Simulation summary

According to r2SCAN ΔSCF on r2SCAN+rVV10 geometries, a C atom (bonded to O, and to Hf of the surface) of intact adsorbed CO on bare monoclinic HfO2(-111) (coverage 0.76 per nm²) (remark: not checked against measurements) has a ΔBE_initial(C 1s) vs. C bonded to O in CO(g) of 1.13 eV.